DFT results

Formula & Symmetry & Functional & Lowest plasmon energy for the electric field along the most conductive direction or averaged over directions [eV] \\
\hline
MgPd$_{4}$Ga$_{3}$ & Im-3m, cubic & r2SCAN, for the best-conducting or the mean polarisation & 12.95 \\